Simulation summary

| Formula | Space group | System | Functional | Remark | Result |
|---|---|---|---|---|---|
| β-Ga2O3 | C2/m | Mg-Sn pair (Mg(Ga)–Sn(Ga)), lowest-energy configuration for each charge state | HSE | the supercell may bias an open shell's anisotropy; not checked against measurements | change in formation energy at a hydrostatic volume change of -1.5% (charge +1, Fermi level at the valence band top) 168 meV; change in formation energy at a hydrostatic volume change of +1.5% (charge +1, Fermi level at the valence band top) -169 meV; change in formation energy at -2% biaxial strain in the (001) plane (charge +1, Fermi level at the valence band top) 301 meV; change in formation energy at +2% biaxial strain in the (001) plane (charge +1, Fermi level at the valence band top) -217 meV; change in formation energy at -1% strain under uniaxial stress along [100] (charge +1, Fermi level at the valence band top) 31 meV; change in formation energy at +1% strain under uniaxial stress along [100] (charge +1, Fermi level at the valence band top) -28 meV |
| the reaction Rh(C2H4)2(Cp)* → Rh(C2H4)2* + (Cp)* on Rh(211) precovered with 7.9 NH per nm² | - | 1.78 nm² cell | optB88-vdW//rev-vdW-DF2 | the same calculation in rev-vdW-DF2 missed its lab check on clean surfaces' barriers; any barrier to entering the layer is left out | energy of the transition state relative to the gas-phase reactant 0.05 eV |